{"compound": "2×1-reconstructed Si₀.₅Ge₀.₅(100) surface, one Cl per dimer atom", "system": "etch step (*Si)SiCl3 + H(g) → *Si• + SiHCl3(g) (H• breaking the last Si-Si back bond; once the site has reacted with 2 Cl2), 1.22 nm^2 surface supercell", "method": "HSE06-D3(BJ)//r²SCAN+rVV10", "remark": "this method missed its lab check on barriers; includes the strain of a crowded layer; one random arrangement of the alloy; semilocal DFT tends to lower or remove radicals' barriers; the saddle covers only part of the step", "activation barrier (from the adsorbed state) [eV]": 0.41, "transition-state energy (relative to the separated reactants) [eV]": 0.39, "overall barrier (largest rise from any state to a later one, desorption included) [eV]": 0.41}
{"compound": "NH₂/OH/NH-terminated amorphous Si₂N₂O (1.7, 3.4 and 3.4 groups/nm², respectively)", "system": "reaction O-H* + GeH4 → O-GeH3* + H2, simulation cell cross-section 1.18 nm²", "method": "ωB97M-V//r²SCAN+rVV10", "remark": "r2SCAN+rVV10 missed its lab check on barriers; its edge-sharing tetrahedra may be unusually reactive; one patch of a glass that a learned potential made; the slab has a lower form", "activation barrier (from the adsorbed state) [eV]": 1.76, "transition-state energy (relative to the separated reactants) [eV]": 1.43}
{"compound": "biaxially strained H-covered Si(001)-(2×1), ε = −1.5%", "system": "reaction SiCl2(g) + H* → SiHCl2* (insertion in a surface bond) at a surface Si atom, periodic surface cell, 2.29 nm²", "method": "rev-vdW-DF2//r²SCAN+rVV10", "remark": "not checked against measurements", "activation barrier (from the adsorbed state) [eV]": 0.62, "transition-state energy (relative to the separated reactants) [eV]": 0.11, "reverse barrier [eV]": 1.82, "overall barrier (largest rise from any state to a later one) [eV]": 0.62}
{"compound": "H-terminated 4H-SiC(0001) (one H per surface Si atom)", "system": "etch step (*C)3SiH + H2O(g) + H2O(g) → (*C)3Si(OH) + H2(g) + H2O(g) (H2O replacing H, with a second H2O as the proton's relay), supercell cross-section 0.98 nm²", "method": "HSE06-D3(BJ)//r²SCAN+rVV10 with a CCSD(T) cluster correction", "remark": "r2SCAN+rVV10 missed its lab check on barriers; on the hexagonally stacked one of this polytype's two terraces", "activation barrier (from the adsorbed state) [eV]": 1.58, "transition-state energy (relative to the separated reactants) [eV]": 1.14, "reverse barrier (from the adsorbed products) [eV]": 2.34}
{"compound": "hydroxylated monoclinic ZrO2(-111), with 4.5 bridging OH per nm²", "system": "reaction Ru(chd)(CO)3 → RuC9H8O3* (in which its C bonds to the surface's O; Ru(chd)(CO)3 = tricarbonyl(1,3-cyclohexadiene)ruthenium), 1.33 nm² cell", "method": "r²SCAN+rVV10", "remark": "this method missed its lab check on barriers", "activation barrier (from the adsorbed state) [eV]": 0.84, "transition-state energy (relative to the separated reactants) [eV]": -0.05}
{"compound": "OH-terminated amorphous HfO₂ (6.7 OH nm⁻²)", "system": "reaction O-H* + Ru(dmpd)2 → O-Ru(dmpd)* + Hdmpd (Ru(dmpd)2 = bis(2,4-dimethylpentadienyl)ruthenium), simulation cell cross-section 1.19 nm²", "method": "rev-vdW-DF2//r²SCAN+rVV10", "remark": "r2SCAN+rVV10 missed its lab check on barriers; an approximate top, which may be no true saddle; one patch of a glass that a learned potential made; the saddle may be that of another motion", "activation barrier (from the adsorbed state) [eV]": 1.42, "transition-state energy (relative to the separated reactants) [eV]": 0.21}
{"compound": "OH-terminated amorphous Al₂O₃ (7.2 OH nm⁻²)", "system": "reaction O-H* + SiHCl3 → O-SiHCl2* + HCl, simulation cell cross-section 1.11 nm²", "method": "ωB97M-V//r²SCAN+rVV10", "remark": "r2SCAN+rVV10 missed its lab check on barriers; includes a surface proton's move; one patch of a glass that a learned potential made; other bonds change too; the slab has a lower form", "activation barrier (from the adsorbed state) [eV]": 0.11}
{"compound": "α-cristobalite SiO2(101) with 4.9 single silanols per nm²", "system": "etch step (*CH2)(*O)2SiF + HF(g) + NH3(g) → (*CH2)(*O)SiF2 + *OH + NH3(g) (HF breaking the Si-O back bond, with NH3 as the proton's relay; CH2 in place of one of the site's O neighbours), 1.63 nm² cell", "method": "HSE06-D3(BJ)//r²SCAN+rVV10", "remark": "r2SCAN+rVV10 missed its lab check on barriers; a lower adsorbed state, with the proton already passed, may exist", "activation barrier (from the adsorbed state) [eV]": 1.16}
{"compound": "bare platinum(111)", "system": "reaction Ru(chd)(CO)3 → C9H7O3Ru* + H* (by C-H scission; Ru(chd)(CO)3 = tricarbonyl(1,3-cyclohexadiene)ruthenium), simulation cell cross-section 1.07 nm²", "method": "r²SCAN+rVV10", "remark": "this method missed its lab check on barriers; its electronic state is in doubt; the adsorbed molecule has a nearly broken bond", "activation barrier (from the adsorbed state) [eV]": 0.62}
{"compound": "fluorinated (010)-oriented beta-phase Ga₂O₃, fluorine areal density 11.6×10¹⁴ cm⁻²", "system": "ligand transfer F* + HI → I* + HF, which hands I to a top Ga atom (originally bonded to 3 F and 2 O), 1.37 nm^2 surface supercell", "method": "HSE06-D3(BJ)//r²SCAN+rVV10", "remark": "r2SCAN+rVV10 missed its lab check on barriers; a higher saddle may lie on the way; the saddle covers only a later part of the step; the saddle may be that of another motion; the surface is metastable, as it has a lower form", "activation barrier (from the start of the path) [eV]": 0.10, "transition-state energy (relative to the separated reactants) [eV]": -0.88}
{"compound": "Si₃₀C₁₀O₅₅H₃₀ model of organosilicate glass (SiCOH) with a methyl-to-silicon ratio of 1:3", "system": "reaction Si-CH3 + H2 → Si-H + CH4 of one molecule with one Si-CH3 bond, reaction at the bond whose TS lies lowest of those examined", "method": "r²SCAN on r²SCAN+rVV10 geometries", "remark": "barely checked against measurements; the glass is a bond-switching model; probably about 0.2 eV too low, to judge by coupled cluster on molecules", "activation barrier (from the molecule's lowest state beside the bond) [eV]": 2.52}
{"compound": "bare ruthenium(0001)", "system": "reaction MoF6 → MoF5* + F*, simulation cell cross-section 1.01 nm²", "method": "rev-vdW-DF2//r²SCAN+rVV10", "remark": "r2SCAN+rVV10 missed its lab check on barriers", "activation barrier (from the adsorbed state) [eV]": 0.05, "transition-state energy (relative to the separated reactants) [eV]": -1.45}
{"compound": "pristine (100) surface of TiN", "system": "reaction PhSH → SPh* + H* (by S-H scission, on the surface's metal atoms; PhSH = benzenethiol), simulation cell cross-section 1.16 nm²", "method": "r²SCAN+rVV10", "remark": "this method missed its lab check on barriers; a structure isn't fully relaxed", "activation barrier (from the adsorbed state) [eV]": 0.32, "transition-state energy (relative to the separated reactants) [eV]": -0.88}
{"compound": "borophosphosilicate glass with three B and two P to 14 Si (modelled as Si28B6P4O75)", "system": "reaction Si-O + HF → Si-F + H-O of one molecule with one Si-O bond, at the bond with the lowest transition state found", "method": "r²SCAN+rVV10", "remark": "barely checked against measurements; the glass is a bond-switching model; probably about 0.2 eV too low, to judge by coupled cluster on molecules", "activation barrier (from the molecule's lowest state beside the bond) [eV]": 0.89}
{"compound": "a-Si₃N₄ slab terminated by NH₂ (4.3 nm⁻²) and NH (4.3 nm⁻²)", "system": "reaction N-H* + SiH(NMe2)3 → N-SiH(NMe2)2* + HNMe2 (SiH(NMe2)3 = tris(dimethylamino)silane), simulation cell cross-section 1.16 nm²", "method": "rev-vdW-DF2//r²SCAN+rVV10", "remark": "r2SCAN+rVV10 missed its lab check on barriers; its edge-sharing tetrahedra may be unusually reactive; one patch of a glass that a learned potential made; the adsorbed and transition states count from slightly different forms of the surface; the slab has a lower form", "activation barrier (from the adsorbed state) [eV]": 1.21}
{"compound": "Co(0001), with a full layer of H in fcc hollows", "system": "reaction H2 → H* + H*, 0.84 nm² cell", "method": "rev-vdW-DF2//r²SCAN+rVV10", "remark": "r2SCAN+rVV10 missed its lab check on barriers", "activation barrier (from the adsorbed state) [eV]": 1.39, "transition-state energy (relative to the separated reactants) [eV]": 1.34}
{"compound": "pristine wurtzite ZnO(10-10)", "system": "ligand transfer O* + CF4 → O-CF3* + F*, which hands F to a top Zn atom (originally bonded to 3 O), 1.34 nm^2 surface supercell", "method": "ωB97M-V//r²SCAN+rVV10", "remark": "not checked against measurements", "activation barrier (from the adsorbed state) [eV]": 2.46, "transition-state energy (relative to the separated reactants) [eV]": 2.15, "reverse barrier [eV]": 3.93, "overall barrier (largest rise from any state to a later one) [eV]": 2.46}
{"compound": "H-covered Si(001)-2×1, with one P atom just under the site", "system": "reaction SiCl2(g) + H* → SiHCl2* (insertion in a surface bond) at a surface Si atom, 2.36 nm² cell", "method": "RPBE//r²SCAN+rVV10", "remark": "not checked against measurements; a barrierless path may exist; its electronic state is in doubt; other bonds change too", "activation barrier (from the start of the path) [eV]": 0.41, "transition-state energy (relative to the separated reactants) [eV]": 0.10, "reverse barrier [eV]": 1.10}
{"compound": "Ag(111) with 0.9×10¹⁴ cm⁻² Br adsorbed on the terrace", "system": "etch step *AgBr + *Br → AgBr2(g) (the Ag is an adatom, and takes Br from the terrace), 1.15 nm^2 surface supercell", "method": "rev-vdW-DF2//r²SCAN+rVV10", "remark": "not checked against measurements", "activation barrier [eV]": 0.06, "reverse barrier (from the adsorbed products) [eV]": 0.06}
{"compound": "AlN(0001), with NH2 on three in four of the top Al atoms and NH3 on the rest", "system": "reaction N-H* + Ru(EtCp)(NC4H4) → N-Ru(EtCp)* + pyrrole (Ru(EtCp)(NC4H4) = (ethylcyclopentadienyl)(pyrrolyl)ruthenium), 1.00 nm² cell", "method": "rev-vdW-DF2//r²SCAN+rVV10", "remark": "r2SCAN+rVV10 missed its lab check on barriers; a higher saddle may lie on the way; other bonds change too; the polar slab has an unscreened field", "activation barrier (from the adsorbed state) [eV]": 2.16, "transition-state energy (relative to the separated reactants) [eV]": 1.45}
{"compound": "otherwise clean Si(001)-2×1, with one Sn atom in the nearest like top site that isn't bonded to the site", "system": "reaction H* + H* → H2(g) (recombinative desorption) at the two atoms of one dimer (Si-H and Si-H), 2.36 nm² cell", "method": "r²SCAN+rVV10", "remark": "this method missed its lab check on barriers", "activation barrier [eV]": 2.45, "reverse barrier (from the adsorbed products) [eV]": 0.49}
{"compound": "bare Cu(100)", "system": "reaction BuSH → SBu* + H* (by S-H scission; BuSH = butanethiol), 1.01 nm² cell", "method": "r²SCAN+rVV10", "remark": "this method missed its lab check on barriers", "activation barrier (from the adsorbed state) [eV]": 0.33, "transition-state energy (relative to the separated reactants) [eV]": -0.92}
{"compound": "otherwise clean GaAs(001)-c(4×4)α", "system": "reaction AsH3(g) + CH3* → AsH2* + CH4(g) (exchange with a surface group; the molecule's H atom bonds to the surface group's C atom, and the rest of the molecule stays on the surface) at a surface Ga atom, a neighbouring As bears H, the dimer is the middle one of its block, 1.28 nm² cell", "method": "r²SCAN+rVV10", "remark": "not checked against measurements", "activation barrier (from the adsorbed state) [eV]": 1.37, "transition-state energy (relative to the separated reactants) [eV]": 0.83, "reverse barrier (from the adsorbed products) [eV]": 1.04}
{"compound": "bare W(110)", "system": "reaction C4H11OSi* → CH3* + C3H8OSi* at a full inhibitor layer of methoxytrimethylsilane (bound by SiMe3(OMe) → SiC4H11O* + ½ H2; 2.7 per nm²), 1.48 nm² cell", "method": "optB88-vdW//r²SCAN+rVV10", "remark": "r2SCAN+rVV10 missed its lab check on layers' densities and losses; other bonds change too; some of the layer's molecules broke further as it was packed", "activation barrier [eV]": 1.11}
{"compound": "amorphous TiO2 with 4.1 OH per nm²", "system": "reaction butanal → C4H7O* + H* (as an enolate), 1.46 nm² cell", "method": "optB88-vdW//r²SCAN+rVV10", "remark": "r2SCAN+rVV10 missed its lab check on barriers; one patch of a glass that a learned potential made", "activation barrier (from the adsorbed state) [eV]": 1.14, "transition-state energy (relative to the separated reactants) [eV]": -0.10}
{"compound": "amorphous InGaZnO₄ with a surface OH concentration of 6.9 per nm²", "system": "reaction O-H* + O-SiHCl2* → (O)2SiHCl* + HCl (later ligand exchange; following O-H* + SiHCl3 → O-SiHCl2* + HCl; the grafted Si is bonded to one O of the surface), periodic surface cell, 1.16 nm²", "method": "ωB97M-V//r²SCAN+rVV10", "remark": "r2SCAN+rVV10 missed its lab check on barriers; may be largely strain; one patch of a glass that a learned potential made; the saddle covers only part of the step", "activation barrier [eV]": 0.61, "reverse barrier (from the adsorbed products) [eV]": 0.77}
{"compound": "native copper oxide modeled as Cu₂O(100) with 5.6 bridging OH nm⁻²", "system": "reaction O-H* + MoOF4 → O-MoOF3* + HF, simulation cell cross-section 1.43 nm²", "method": "HSE06-D3(BJ)//r²SCAN+rVV10", "remark": "r2SCAN+rVV10 missed its lab check on barriers; a lower path may exist; an electron probably moves on adsorption; its electronic state is in doubt", "activation barrier (from the adsorbed state) [eV]": 0.64}
{"compound": "biaxially strained (−3.0%) clean Ge(001)-(2×1)", "system": "reaction SiH2Cl2(g) → SiHCl2* + H* (dissociative adsorption) at the two atoms of one dimer (bare Ge and bare Ge), periodic surface cell, 2.41 nm²", "method": "rev-vdW-DF2//r²SCAN+rVV10", "remark": "r2SCAN+rVV10 missed its lab check on barriers", "activation barrier (from the adsorbed state) [eV]": 0.66, "transition-state energy (relative to the separated reactants) [eV]": 0.27, "reverse barrier [eV]": 1.65, "overall barrier (largest rise from any state to a later one) [eV]": 0.66}